Task: estimate the r2SCAN+rVV10 result for ZnIn2Ga2As4Te (space group R3m).
Answer: G-modulus 32 GPa and modulus of elasticity 82 GPa

Task: estimate the r2SCAN, from the Fermi surface result for B2 VRu (space group #221).
Answer: average unscreened plasma frequency 6.72 eV